reaction Ni(iPr-dad)2(g) + SiH3Cl(g) → NiSi(s) + 2 iPr-dad(g) + H2(g) + HCl(g), iPr-dad: 1,4-diisopropyl-1,4-diazabutadiene / ωB97M(2) with measured sublimation enthalpies and rev-vdW-DF2's formation energy of the solid (remark: the same calculation in ωB97M-V missed its lab check) / ΔH_rxn(298 K) 0.09 eV
the reaction RhH(PF3)4(g) + Al(N(CH3)2)3(g) → RhAl(s) + HN(CH3)2(g) + 4 PF3(g) + 2 CH3NCH2(g) + H2(g) / ωB97M(2) with measured sublimation enthalpies and rev-vdW-DF2's formation energy of the solid (remark: the same calculation in ωB97M-V missed its lab check) / ΔH_rxn(298 K) 3.12 eV
the reaction Sc(MeCp)3(g) + 1/3 Si3H8(g) → ScSi(s) + 3 cyclo[C(CH2)CHCHCHCH](g) + 17/6 H2(g) / CCSD(T) with measured sublimation enthalpies and rev-vdW-DF2's formation energy of the solid / ΔH_rxn(298 K) 5.17 eV
reaction 2 Ni(CH2CHCH2)Cp(g) + 7 Al(C2H5)3(g) → Ni2Al3(s) + 2 Al(CH2CHCH2)(C2H5)2(g) + 2 AlCp(g) + 17 C2H4(g) + 17/2 H2(g) / ωB97M-V with measured sublimation enthalpies and rev-vdW-DF2's formation energy of the solid (remark: this method missed its lab check) / ΔH_rxn(298 K) 9.97 eV
the reaction 5 Ti(C6H6)2(g) + 3 SiH4(g) → Ti5Si3(s) + 10 C6H6(g) + 6 H2(g) / ωB97M(2) with measured sublimation enthalpies and rev-vdW-DF2's formation energy of the solid (remark: the same calculation in ωB97M-V missed its lab check) / ΔH_rxn(298 K) -6.86 eV
the reaction Pt(MeCp)(CH3)3(g) + 9 H2O(g) → Pt(s) + 9 CO(g) + 17 H2(g) / CCSD(T) with measured sublimation enthalpies / ΔH_rxn(298 K) 10.24 eV
the reaction Mo(N(CH3)2)4(g) + 4 BH3(g) → Mo(s) + 4 BH2N(CH3)2(g) + 2 H2(g) / ωB97M-V with measured sublimation enthalpies (remark: this method missed its lab check) / ΔH_rxn(298 K) -8.94 eV
reaction Ni(iPr-amd)2(g) + Al(CH3CH(CH2)CH3)3(g) → NiAl(s) + 2 CH3CH(CH3)NC(CH3)NC(CH3)CH3(g) + 3 CH3C(CH2)CH3(g) + 5/2 H2(g), iPr-amd: N,N'-diisopropylacetamidinate / ωB97M(2) with measured sublimation enthalpies and rev-vdW-DF2's formation energy of the solid (remark: the same calculation in ωB97M-V missed its lab check) / ΔH_rxn(298 K) 1.64 eV
reaction Ti(CH3)Cl3(g) + 2 SiHCl3(g) + 4 H2(g) → TiSi2(s) + CH4(g) + 9 HCl(g) / ωB97M(2) with measured sublimation enthalpies and rev-vdW-DF2's formation energy of the solid (remark: the same calculation in ωB97M-V missed its lab check) / ΔH_rxn(298 K) 5.10 eV
reaction Ir(MeCp)(cod)(g) + 9/2 CH3CH(CH3)OH(g) → Ir(s) + 9/2 CH3C(CH2)OH(g) + 7 C2H4(g), cod: 1,5-cyclooctadiene / CCSD(T) with measured sublimation enthalpies / ΔH_rxn(298 K) 7.09 eV
reaction Ni(tmeda)Cl2(g) + 11 AlH(CH3)2(g) → NiAl3(s) + 6 Al(CH3)3(g) + 2 Al(CH3)2Cl(g) + tmeda(g) + 11/2 H2(g), tmeda: tetramethylethylenediamine / CCSD(T) with measured sublimation enthalpies and rev-vdW-DF2's formation energy of the solid / ΔH_rxn(298 K) -7.43 eV
reaction Cu(acac)2(g) + Zn(C2H5)2(g) → Cu(s) + Zn(g) + Hacac(g) + CH3C(CH2)OH(g) + CH2CO(g) + 2 C2H4(g), Hacac: acetylacetone (enol), acac: acetylacetonate / ωB97M-V with measured sublimation enthalpies (remark: this method missed its lab check) / ΔH_rxn(298 K) 2.86 eV
reaction 1/2 [RuCl2(CO)3]2(g) + 7 AlH3(N(CH3)3)(g) → RuAl6(s) + AlHCl2(g) + 7 N(CH3)3(g) + 3 CO(g) + 10 H2(g) / ωB97M(2) with measured sublimation enthalpies and rev-vdW-DF2's formation energy of the solid (remark: the same calculation in ωB97M-V missed its lab check) / ΔH_rxn(298 K) -0.25 eV
reaction Co(Me-amd)2(g) → Co(s) + C2H4(g) + C2H2(g) + 4 HCN(g) + 4 H2(g), Me-amd: N,N'-dimethylacetamidinate / ωB97M-V with measured sublimation enthalpies (remark: this method missed its lab check) / ΔH_rxn(298 K) 7.37 eV
reaction Ni(dmap)2(g) + 2/3 Si3H8(g) → NiSi2(s) + Hdmap(g) + CH3N(CH3)CH2C(CH3)O(g) + 8/3 H2(g), Hdmap: 1-dimethylamino-2-propanol, dmap: 1-dimethylamino-2-propoxide / ωB97M-V with measured sublimation enthalpies and rev-vdW-DF2's formation energy of the solid (remark: this method missed its lab check) / ΔH_rxn(298 K) -1.66 eV
reaction Cu(P(CH3)3)(acac)(g) + 2 [AlH(CH3)2]2(g) → CuAl(s) + Al(acac)(CH3)2(g) + 2 Al(CH3)3(g) + P(CH3)3(g) + 2 H2(g), acac: acetylacetonate / ωB97M-V with measured sublimation enthalpies and rev-vdW-DF2's formation energy of the solid (remark: this method missed its lab check) / ΔH_rxn(298 K) -1.60 eV
the reaction Ti(N(CH3)2)4(g) + 6 Al(CH3)2Cl(g) + 5/2 H2(g) → Al3Ti(s) + 3 Al(CH3)Cl2(g) + 4 CH3NCH2(g) + 9 CH4(g) / CCSD(T) with measured sublimation enthalpies and rev-vdW-DF2's formation energy of the solid / ΔH_rxn(298 K) -0.39 eV
5 Mo(CO)6(g) + 3 SiCl4(g) + 6 H2(g) → Mo5Si3(s) + 30 CO(g) + 12 HCl(g) / CCSD(T) with measured sublimation enthalpies and rev-vdW-DF2's formation energy of the solid / ΔH_rxn(298 K) 18.37 eV
reaction Cu(acac)2(g) + 4 Al(CH3)3(g) → CuAl2(s) + 2 Al(acac)(CH3)2(g) + 8 CH3(g), acac: acetylacetonate / ωB97M-V with measured sublimation enthalpies and rev-vdW-DF2's formation energy of the solid (remark: this method missed its lab check) / ΔH_rxn(298 K) 8.47 eV
reaction Ru(cymene)(chd)(g) + 23/2 O3(g) → Ru(s) + 16 CO2(g) + 17/2 H2(g) + 5/2 H2O(g), chd: 1,3-cyclohexadiene, cymene: p-cymene / CCSD(T) with measured sublimation enthalpies / ΔH_rxn(298 K) -90.20 eV
deposition of MoSi2(s) from MoO2Cl2(g) and 5/2 SiH4(g) releasing 1/2 SiCl4(g), 3 H2(g) and 2 H2O(g) / ωB97M(2) with measured sublimation enthalpies and rev-vdW-DF2's formation energy of the solid (remark: the same calculation in ωB97M-V missed its lab check) / ΔH_rxn(298 K) -3.56 eV
reaction ScCp3(g) + 63/5 Al(CH3)2Cl(g) → Al3Sc(s) + 33/10 AlCp(g) + 63/10 Al(CH3)Cl2(g) + 3/2 H2(g) + 87/5 CH3(g) / ωB97M-V with measured sublimation enthalpies and rev-vdW-DF2's formation energy of the solid (remark: this method missed its lab check) / ΔH_rxn(298 K) 36.04 eV
reaction Rh(EtCp)(chd)(g) + 13/2 O3(g) → Rh(s) + C6H6(g) + 7 CO2(g) + 11/2 H2O(g), chd: 1,3-cyclohexadiene / ωB97M(2) with measured sublimation enthalpies (remark: the same calculation in ωB97M-V missed its lab check) / ΔH_rxn(298 K) -54.31 eV
the reaction Ti(N(CH3)2)2Cl2(g) + 1/2 [AlCl3]2(g) + 5/2 H2(g) → TiAl(s) + HN(CH3)2(g) + CH3NCH2(g) + 5 HCl(g) / ωB97M(2) with measured sublimation enthalpies and rev-vdW-DF2's formation energy of the solid (remark: the same calculation in ωB97M-V missed its lab check) / ΔH_rxn(298 K) 7.36 eV